DFT results

We ran GGA-PBEsol on the (010) surface of Pb3SnSe4 in C2/m (4.3 Å film) and found that its ionization potential (IP) is 4.71 eV.

We ran HSE on a (11-20) slab of TlMgCsCl<sub>6</sub> in P312 (d<sub>slab</sub> = 6.6 Å) and found that its ionization potential (IP) is 8.06 eV.